Calculated properties

When a complex of S at the As position and O at the As position in zinc-blende GaAs (charge +1, spin 1/2, about Cs symmetry, nucleus: S with 4 Ga at 2.44 to 2.50 Å, part of the defect, 2.5 Å from the atom with the most spin) is calculated with HSE06 hybrid DFT (remark: this charge is never the stable one; the isotropic part lacks core polarization), the ³³S hfcc a_iso is 25.7 MHz and the ³³S axial hyperfine coupling constant b (where A∥ = a + 2b) is 4.85 MHz. We ran DD-PBE0 on HSE06 geometries on a complex of S at the O position and Cu at the Zn position in B4 ZnO (charge +1, spin 1, about Cs symmetry, nucleus: S with 1 Cu at 2.24 Å and 3 Zn at 2.29 Å, part of the defect, 2.24 Å from the atom with the most spin) (remark: the isotropic part lacks core polarization) and found that its ³³S hfcc a_iso is 15.6 MHz and its ³³S axial hyperfine coupling constant b (where A∥ = a + 2b) is 19.5 MHz.